Simulation summary

compound	system	method	remark	result
amorphous InGaZnO4	O atom (bonded to 3 In; 2.67 Å from the defect) at an O vacancy (charge 0; the missing O was bonded to 2 In and 2 Zn; nearest metals In at 1.7 Å, Zn at 1.8 Å, In at 2.4 Å, Ga at 3.0 Å and Zn at 3.5 Å)	LAK on r2SCAN geometries	such values missed their lab check; a learned potential made the glass; includes a lasting rearrangement of the glass	¹⁷O C_Q 3.51 MHz
amorphous SiO2 surface with 4.1 OH nm⁻²	etch step (*O)SiF3 + HF(g) → *OH + SiF4(g) (HF breaking the last Si-O back bond, with a neighbouring group of the surface as the proton's relay; once the site has reacted with 2 HF), at a site where one Si atom starts bonded to F at 1.56, F at 1.57, F at 1.57, O at 1.60 Å, 1.45 nm² cell	r2SCAN+rVV10	this method missed its lab check on barriers; a lower path may exist; one patch of a glass that a learned potential made; one site of one small amorphous model; the surface is metastable, as it has a lower form	E(TS) − E(adsorbed state) 0.77 eV; E_TS relative to the separated reactants 0.11 eV; energy barrier of the back reaction from the adsorbed products 0.68 eV